DFT results

| compound | space group | case | functional | remark | result | observed |
|---|---|---|---|---|---|---|
| dissociation of adsorbed NH2 into adsorbed NH and H on Ni(111) | - | - | optB88-vdW//rev-vdW-DF2 | not checked against measurements | reaction energy (each species adsorbed separately) -0.32 eV | - |
| beta-silicon nitride | - | antimony substitutional on silicon (Sb_Si) | G0W0 from r2SCAN + r2SCAN relaxation energies | the host's gap may be too narrow; not converged with the cell's size; not checked against measurements | transition level above valence band (+1/-1) 3.13 eV | - |
| wurtzite-type CoO(0001) surface with a bridging OH coverage of 5.7 nm⁻² (model of the native oxide of Co) | - | reaction O-H* + Hf(NMe2)4 → O-Hf(NMe2)3* + HNMe2 (Hf(NMe2)4 = tetrakis(dimethylamido)hafnium) at a full inhibitor layer of aniline (bound by aniline + OH* → C6H6N* + H2O; 3.6 per nm²), 1.40 nm² supercell | r2SCAN+rVV10 | not checked against measurements | transition-state energy (relative to the separated reactants) 0.27 eV; activation barrier (from the adsorbed state) 1.08 eV | - |
| Ta(CH3)3Cl2* dissociation to Ta(CH3)3Cl* + Cl* over ε-TaN(10-11) with N termination | - | - | optB88-vdW//rev-vdW-DF2 | this method puts whole depositions too far uphill | reaction energy (each species adsorbed separately) -1.36 eV | - |
| monoclinic hafnia | - | hydrogen interstitial next to the fluorine interstitial (H_i–F_i), total spin moment of 1 μB in the -1 charge state and 0 μB in the -2 charge state, with a metastable structure in the -2 charge state | HSE | one charge is never the lowest (negative U); the pair isn't bound at some charges; one charge would lose its carrier to a band; the host also self-traps holes; such energies were too low in their lab check | vertical emission energy if radiative (hole capture at charge -2) 5.06 eV | - |
| gaseous AlCl(NEt2) | - | name: chloro(diethylamido)aluminium | ωB97X-D3(BJ) | - | Al-Cl distance 2.124 Å; Al-N distance 1.783 Å; Cl-Al-N angle 115 degrees | - |
| TiB2 | P6/mmm | Al migration by the vacancy mechanism, on Ti's site, paired with a vacancy of Ti | r²SCAN | - | Bader charge of Al (in the lowest state) 2.43 e; magnetic moment of Al (in the lowest state) 0.0 μB; relaxation volume (in the lowest state) -2.5 Å³; shortest Al-B distance (in the lowest state) 2.32 Å; shortest Al-Ti distance (in the lowest state) 3.02 Å | - |
| gaseous YMe3 | - | name: trimethylyttrium | r2SCAN-D4//ωB97X-D3(BJ) | not checked against measurements | vertical ionization energy 7.94 eV; adiabatic ionization energy 7.53 eV; vertical electron affinity 0.71 eV; adiabatic electron affinity 0.82 eV; anion vertical detachment energy 0.86 eV | - |
| trimethylaluminium on clean Cu(100) | - | undissociated, 0.99 molecules/nm² | vdW-DF2 | the same calculation in r2SCAN+rVV10 missed its lab check; counts from the monomer, though the vapour can be largely dimers | adsorption energy (negative if bound) -0.46 eV | - |
| first transition state in the aqueous cleavage of the Si-Cl bond of SiCl3-Cl by water | - | 3 further explicit waters, in pure water, associative path; at this point: Si-O forms | B3LYP-D4/C-PCM | - | Si-Cl distance (bond to the leaving group) 2.053 Å; magnitude of the imaginary frequency 112 cm-1; Si-O distance (forming bond) 2.518 Å; angle between the forming bond and the bond to the leaving group 78 degrees | - |
| bare Si(100), with buckled dimers (p(2×2)) | - | band of the symmetric C-H stretch of CH2 bonded to C and N (the higher in wavenumber of 2 such; one mode per cell) at the reacting site after the step Hf(NEtMe)4 → Hf(NEtMe)3* + NEtMe*, 1.2 nm² cell | GGA-PBEsol | not checked against measurements; the product may have lower forms | infrared intensity (per cell, field normal to the surface) 1.1 km/mol | - |
| amorphous oxide with a metal composition of In:Ga:Zn = 5:1:6 | - | Zn atom (bonded to 4 O; to 5 O without the defect; 3.42 Å from the defect) at interstitial H (charge -1; as a hydroxyl; nearest metals Zn at 2.3 Å, In at 2.6 Å, In at 2.8 Å, Zn at 2.9 Å and In at 2.9 Å) | r²SCAN | such values missed their lab check; a learned potential made the glass; it may ionize in a larger cell; metals trap two of the electrons, and in HSE06 such forms are almost never as stable as charge +1 | quadrupole coupling C_Q of ⁶⁷Zn 32.3 MHz; field-gradient asymmetry η 0.30 | - |
| an isolated pair of neutral B and Kr atoms | - | lowest electronic state found, relative to the separate atoms | scalar-relativistic MP2 | not checked against measurements | interaction energy (2.6 Å apart) 0.202 eV; interaction energy (2.8 Å apart) 0.091 eV; interaction energy (3 Å apart) 0.030 eV | - |
| gas-phase reaction SiCl3(OiPr) → SiCl3 + OiPr | - | - | ωB97M-V//PBE0-D3(BJ) | not checked against measurements | bond dissociation enthalpy at 298 K 500.2 kJ/mol; Gibbs energy of reaction at 298 K and 1 bar 444 kJ/mol; Gibbs energy of reaction at 500 K and 1 bar 404 kJ/mol; Gibbs energy of reaction at 700 K and 1 bar 363 kJ/mol | - |
| ring-C6 adsorbed on Ni/Si-terminated NiSi(111) | - | ring-C6: a ring of bare carbon atoms | rev-vdW-DF2 | the surface itself rearranges | net Bader charge on the adsorbate -3.68 e; work function change on adsorption (one adsorbate per 1.16 nm²) 0.10 eV; highest harmonic wavenumber of the adsorbate 1273 cm-1 | - |
| short-circuited HfN(111)/wz-Al0.67Sc0.33N(0001)/HfN(111) heterostructure with each electrode terminated by its Hf plane | - | idealized single-domain stack with sharp interfaces, film of 8 cation planes with minority cations ordered in zigzag chains, its in-plane lattice imposed on HfN (NaCl prototype) | self-consistent HSE06 on r2SCAN+rVV10 geometries | the same calculation in HSE06 missed its lab check; a band edge is near the Fermi level in r2SCAN+rVV10, so carriers may spill into the film; a hybrid is unreliable in the metal | electron barrier (interface that the polarization points away from) 1.05 eV; electron barrier (interface that the polarization points toward) 0.44 eV; hole barrier (interface that the polarization points away from) 3.04 eV; hole barrier (interface that the polarization points toward) 3.66 eV | - |
| H2(ads) → 2 H(ads) on Ru(10-15) with 11.8 preadsorbed O atoms per nm² | - | surface cell area 1.35 nm² | r2SCAN+rVV10//rev-vdW-DF2 | the same calculation in rev-vdW-DF2 missed its lab check on clean surfaces' barriers; the search may have missed a lower arrangement of the layer; no saddle, and the path may rise further; the top lies below the separated reactants or products | energy of the proposed path's top above the adsorbed reactant 0.10 eV; energy of the proposed path's top above the separately adsorbed products -0.10 eV; energy of the proposed path's top relative to the gas-phase reactant -0.46 eV | - |
| InGaZnO4 with an amorphous structure | - | O atom (neighbours Ga at 1.87 Å (which has 4 O), Zn at 1.90 Å (3 O), Zn at 1.99 Å (4 O), In at 2.36 Å (5 O); 2.94 Å from the defect) at an O vacancy (charge +2; the missing O was bonded to 1 Ga and 2 Zn; nearest metals Zn at 2.6 Å, Zn at 2.8 Å, Zn at 2.9 Å, Ga at 2.9 Å and Ga at 3.5 Å) | r2SCAN with half a core hole | such values missed their lab check; a learned potential made the glass | shift of the onset of the O K-edge absorption (relative to the same atom without the defect) 0.22 eV; shift of the centroid of the O K-edge absorption (relative to the same atom without the defect) 0.01 eV | - |
| interstitial O in a non-crystalline In-Ga-Zn mixed oxide (In:Ga:Zn = 1:4:1 by moles of metal) | - | site where it relaxes to a peroxide ion in the 0 charge state, with one O coordinated to In at 2.19 and 2.19 Å and the other to Ga at 1.87 Å and In at 2.27 Å | DD-PBE0 | a learned potential made the glass; not checked against measurements, and a related check on crystals missed; a single hole may be bound too weakly; one site in one model; includes a lasting rearrangement of the glass; a lower form of another sort isn't counted | effective correlation energy U -0.82 eV | - |
| amorphous Ga2O3 | - | Ga atom (bonded to 4 O; to 6 O without the defect; 2.93 Å from the defect) at interstitial H (charge +1; as a hydroxyl; nearest metals Ga at 2.5 Å, Ga at 2.6 Å, Ga at 2.9 Å, Ga at 3.0 Å and Ga at 3.3 Å) | HSE06 on r2SCAN geometries | such values missed their lab check; a learned potential made the glass | quadrupole coupling C_Q of ⁷¹Ga -21.7 MHz | - |
| amorphous oxide with a metal composition of In:Ga:Zn = 1:2:1 | - | Ga atom (bonded to 4 O; 3.05 Å from the defect) at interstitial H (charge -1; as a hydroxyl; nearest metals Ga at 2.4 Å, In at 2.5 Å, Ga at 3.0 Å, In at 3.3 Å and Ga at 3.3 Å) | r²SCAN | not checked against measurements; a learned potential made the glass; metals trap two of the electrons, and in HSE06 such forms are almost never as stable as charge +1; includes a lasting rearrangement of the glass; without the cell's charged background, about 0.2 eV higher per unit of positive charge; with the core hole its sign may differ | initial-state Ga 1s binding-energy shift (relative to its element's mean in the defect-free film) 0.17 eV; initial-state Ga 1s binding-energy shift (relative to the same atom without the defect) -0.08 eV | - |
| Cl-loss channel forming HfO⁻ in DEA to gaseous HfOCl | - | - | PBE0-D3(BJ)//ωB97X-D3(BJ) | not checked against measurements | thermochemical threshold energy at 0 K 3.71 eV | - |
| normal Zn-O bond near the interface of a-SiO2 on a-InGaZnO4 | - | 0.6 Å into the amorphous SiO2 from interface 1, total charge 0, reaction: Zn-O + HF → Zn-F + H-O | HSE | one path at one site in one model; an end point may not be fully relaxed; not checked against measurements | forward barrier 1.30 eV; reverse barrier 0.09 eV; reaction energy (final less initial state) 1.20 eV | - |
| aqueous [RuO3(OH)2]²⁻ | - | trigonal bipyramidal, triplet | ωB97M-V/SMD//B3LYP-D4 with no outer waters | - | intrinsic atomic orbital charge on Ru 1.82 e; mean intrinsic atomic orbital charge per hydroxide ligand -0.65 e; mean intrinsic atomic orbital charge per oxo ligand -0.84 e; intrinsic atomic orbital charge on the most positive H 0.366 e; spin population on Ru 1.15 | - |
| amorphous TiO2 with 4.1 OH per nm² | - | reaction O-H* + MoO2Cl2 → O-MoO2Cl* + HCl at a full inhibitor layer of 3-hexyne (bound by hexyne + H* → C6H11*; 2.7 per nm²), less one molecule per cell,, 1.46 nm² cell | rev-vdW-DF2//r2SCAN+rVV10 | not checked against measurements; one patch of a glass that a learned potential made | reaction energy (from the separated reactants to the adsorbed products) -0.72 eV | - |
| gas-phase dissociative ionization e⁻ + GaMeF2 → GaF2⁺ + CH3 + 2 e⁻ | - | - | CCSD(T)//ωB97X-D3(BJ) | not checked against measurements | thermochemical threshold energy at 0 K 12.60 eV | - |
| a single Pt adatom on Al(111) | - | unreacted with the surface | r2SCAN+rVV10 | this method missed its lab check | binding energy against the free atom (positive if bound) 6.42 eV | - |
| Σ3 (111) symmetric tilt grain boundary about the [1-10] axis in CsCl-type NiAl, with S substituting for Al | - | 3.52 at/nm² of solute | r²SCAN | - | shortest S-Ni distance 2.22 Å; shortest S-Al distance 2.71 Å; Bader charge of the S solute -0.82 e; expansion normal to the boundary, relative to the clean one 0.06 Å | - |
| the reaction WO2Cl2* → WOCl2* + O* on Si-terminated tetragonal WSi2(112) | - | - | rev-vdW-DF2 | an earlier saddle may be higher; it probably has a faster way to split | W-O distance in the transition state (breaking bond) 3.08 Å; magnitude of the transition state's imaginary frequency (rigid slab) 55 cm-1; net Bader charge on the adsorbate in the transition state -2.47 e; zero-point correction to the forward barrier -0.02 eV | - |
| wurtzite GaN with Zn on 12.5% of the cation sites and Mo on 4.17% of the cation sites | - | stress-free, one quasi-random Ga40Zn6Mo2N48 cell | r2SCAN+rVV10 | - | density 6.077 g/cm³; effective polar phonon frequency (perpendicular to c) 511 cm-1; effective polar phonon frequency (along c) 469 cm-1 | - |
| SiO2 (amorphous, dried, strained exposed Si, 1.4 free OH/nm²) | - | reaction SiH4 → SiH3* + H* (opening one of the surface's Si-O bonds), 1.45 nm² supercell, gas pressure 10 Pa | transition-state theory on r2SCAN+rVV10 | this method missed its lab check on sticking probabilities; one patch of a glass that a learned potential made; the slab has a lower form | Arrhenius activation energy of the reaction from the adsorbed state (250 °C) 0.36 eV; log10 of the prefactor of the reaction from the adsorbed state in s⁻¹ (250 °C) 11.0; log10 of the rate constant of the reaction from the adsorbed state in s⁻¹ (250 °C) 7.5; log10 of the reverse rate constant in s⁻¹ (250 °C) -1.5; log10 of the forward rate per site in s⁻¹, ignoring the reverse reaction (250 °C) 0.1 | - |
| Al3Ni2 | P-3m1 | - | r²SCAN | - | lattice constant a 4.002 Å; lattice constant c 4.866 Å | a = 4.04, c = 4.9 Å (D5_13 type) |